Computed values

We ran ωB97M-V/SMD//B3LYP-D4 on the intermediate in the aqueous oxidation of the Si-Si bond of Si(SiH3)2F-SiH3 (a cluster model of silicon) by peracetic acid (3 further explicit waters, etchant at 1 mol/L, multistep oxidation; at this point: adduct) and found that its WBI(Si–Si_leaving) is 0.93, its IAO charge on the central Si atom is 0.59 e, its IAO partial charge of the leaving silicon atom is 0.36 e and its Wiberg bond index of the newly formed Si–O bond is 0.38.